Simulation summary

ScRbTe2 (P6_3/mmc, hexagonal), under biaxial strain of +1.6% in the (0001) plane by DFT-HSE06 -> computed direct band gap 2.381 eV
HgMg2O3 (C2/c, monoclinic) by HSEsol -> computed bandgap energy 0.93 eV